Within LDA, Ti2VAu (P42/mmc) is found to have a volume of 14.8 Å³/atom.
Within r2SCAN+rVV10, ordered Rb0.5Li0.5Cl (I-42d) is found to have a formation energy of -2.17 eV/atom.